Calculated properties

Compound & Symmetry & Case & Theory & ΔEf [eV] \\
\hline
tetragonal Ge2NiZr & P4/nmm, no. 129 & neutral point defect Zr_Ni, 32-atom cell, from the pure elements & DFT (PBEsol) & 1.06 \\